First-principles data

Formula & Symmetry & Case & Functional & Remark & Result \\
\hline
trigonal Nd2 O2 Se1 & P-3m1 & - & PBE+D3(BJ)+U & not the ground state & net magnetization 1.2 μ_B/atom \\
orthorhombic Hf2 N4 Nb1 Zr1 & Cmmm & -1.2% uniaxial strain along [010] & MACE-MPA-0 (machine-learned potential) & - & strain energy 2.402 meV per atom; σ (uniaxial, tension positive) -5.617 GPa \\
monoclinic Mo3 S2 Se6 W1 & Cm & -4.5% biaxial strain in the (100) plane, other dimensions held & r²SCAN+D3(BJ) & - & strain energy 68.78 meV per atom; mean in-plane normal stress in the tension-positive convention -13.51 GPa \\
monoclinic H1 I1 Li6 S2 & C2 & +3% biaxial strain in the (001) plane & PBEsol & - & average volume per atom 19 Å³/atom \\